Simulation summary

compound & symmetry & case & method & remark & surface energy per unit area [J/m²] & experiment \\
\hline
FeB-type TiSi & Pnma & (001) surface, 9.9 Å film & PW91 & doubtful: it includes the strain energy of another functional's geometry & 2.39 & - \\
CuAl3 & P-3m1 & (10-10) surface, 9.7 Å film & EAM (force field) & - & 0.93 & - \\
orthorhombic CuBa2O3 & Immm, No. 71 & (001) surface plane, film 12.9 angstroms in thickness & PBEsol+U & doubtful: it includes the strain energy of another functional's geometry & 0.45 & - \\
bcc elemental chromium & - & (001) surface plane, film 8.5 angstroms in thickness & rev-vdW-DF2 & doubtful & 3.94 & Cr (bcc, Im-3m): mean surface energy = 2.2 J/m² \\